Task: estimate the DFT (r2SCAN) result for CaBi<sub>2</sub>O<sub>6</sub> (No. 162) (remark: doubtful: two programs disagree under PBEsol).
Answer: calculated E<sub>gap</sub> 1.53 eV

Q: What does hybrid DFT (HSE06) give for the (100) surface of UPb2 (Cmmm) (6.7 Å film)?
A: The calculated E<sub>gap</sub> is 0.00 eV.

Task: estimate the hybrid DFT (HSE06) result for ZrAuGa (No. 186).
Answer: calculated E<sub>gap</sub> 0.00 eV

Q: What does HSEsol give for Co<sub>4</sub>NiAl<sub>5</sub> (No. 123)?
A: The calculated E<sub>gap</sub> is 0.00 eV.

Task: estimate the hybrid DFT (HSE06) result for a Ta<sub>2</sub>Nb<sub>2</sub>Ru(110) slab (No. 139) (4.5 Å thick layer).
Answer: calculated E<sub>gap</sub> 0.00 eV

Q: What does hybrid DFT (HSE06) give for a LiTaCoAl(110) slab (No. 216) (12.5 Å thick layer)?
A: The calculated E<sub>gap</sub> is 0.00 eV.

Q: What does DFT (r2SCAN) give for an IrRhZnSn(110) slab (No. 216) (11.0 Å thick layer)?
A: The calculated E<sub>gap</sub> is 0.00 eV.

Q: What does hybrid DFT (HSE06) give for a Ca<sub>2</sub>Pt<sub>2</sub>Sn(100) slab (No. 71) (4.4 Å thick layer)?
A: The calculated E<sub>gap</sub> is 0.00 eV.